DFT results

the gas-phase reaction Si2H6 + NH3 → SiH2(SiH3)(NH2) + H2 / transition-state theory on CCSD(T)//PBE0-D3(BJ) (remark: not checked against measurements; the barrier from the reactants' complex may be much higher) / log10 of the rate per molecule in s⁻¹ under 100 Pa of the co-reactant (200 °C): -15.9 / log10 of the rate per molecule in s⁻¹ under 100 Pa of the co-reactant (300 °C): -12.5 / log10 of the rate per molecule in s⁻¹ under 100 Pa of the co-reactant (400 °C): -10.2
gas-phase reaction SiH3(NiPr2) + HF → SiH2F(NiPr2) + H2 / transition-state theory on ωB97M-V//PBE0-D3(BJ) (remark: not checked against measurements; the barrier from the reactants' complex may be much higher) / log10 of the rate per molecule in s⁻¹ under 100 Pa of the co-reactant (200 °C): -8.9 / log10 of the rate per molecule in s⁻¹ under 100 Pa of the co-reactant (300 °C): -7.0 / log10 of the rate per molecule in s⁻¹ under 100 Pa of the co-reactant (400 °C): -5.6
gas-phase reaction Al(NMe2)3 + H2O → Al(NMe2)2(OH) + HNMe2 / transition-state theory on PBE0-D3(BJ) (remark: not checked against measurements; the saddle lies below the separated products; the reactants first form a complex; the barrier from the reactants' complex may be much higher) / log10 of the rate per molecule in s⁻¹ under 100 Pa of the co-reactant (400 °C): 6.8
gas-phase reaction PH2(tBu) + H2O → PH2(OH) + isobutane / transition-state theory on CCSD(T)//PBE0-D3(BJ) (remark: not checked against measurements; the barrier from the reactants' complex may be much higher) / log10 of the rate per molecule in s⁻¹ under 100 Pa of the co-reactant (200 °C): -31.3 / log10 of the rate per molecule in s⁻¹ under 100 Pa of the co-reactant (300 °C): -25.4 / log10 of the rate per molecule in s⁻¹ under 100 Pa of the co-reactant (400 °C): -21.2
gas-phase reaction RuBr3 + NH3 → RuBr2(NH2) + HBr / transition-state theory on ωB97M(2)//PBE0-D3(BJ) (remark: not checked against measurements; the products need a change of spin; the barrier from the reactants' complex may be much higher) / log10 of the rate per molecule in s⁻¹ under 100 Pa of the co-reactant (200 °C): -3.3 / log10 of the rate per molecule in s⁻¹ under 100 Pa of the co-reactant (300 °C): -2.2 / log10 of the rate per molecule in s⁻¹ under 100 Pa of the co-reactant (400 °C): -1.3
the gas-phase reaction TiCl4 + H2 → TiHCl3 + HCl / transition-state theory on r2SCAN-D4//PBE0-D3(BJ) (remark: not checked against measurements; the saddle lies below the separated products) / log10 of the rate per molecule in s⁻¹ under 100 Pa of the co-reactant (200 °C): -14.2 / log10 of the rate per molecule in s⁻¹ under 100 Pa of the co-reactant (300 °C): -10.9 / log10 of the rate per molecule in s⁻¹ under 100 Pa of the co-reactant (400 °C): -8.5
gas-phase reaction Ta(OEt)5 + H2O → Ta(OH)(OEt)4 + EtOH / transition-state theory on ωB97M-V//PBE0-D3(BJ) (remark: not checked against measurements; the saddle lies below the separated products; the reactants first form a complex; the barrier from the reactants' complex may be much higher) / log10 of the rate per molecule in s⁻¹ under 100 Pa of the co-reactant (200 °C): 3.2 / log10 of the rate per molecule in s⁻¹ under 100 Pa of the co-reactant (300 °C): 2.9 / log10 of the rate per molecule in s⁻¹ under 100 Pa of the co-reactant (400 °C): 2.8
gas-phase reaction Mo(iPrCp)2H2 + NH3 → Mo(iPrCp)2H(NH2) + H2 / transition-state theory on PBE0-D3(BJ) (remark: not checked against measurements; the barrier from the reactants' complex may be much higher) / log10 of the rate per molecule in s⁻¹ under 100 Pa of the co-reactant (200 °C): -26.3 / log10 of the rate per molecule in s⁻¹ under 100 Pa of the co-reactant (300 °C): -21.3 / log10 of the rate per molecule in s⁻¹ under 100 Pa of the co-reactant (400 °C): -17.7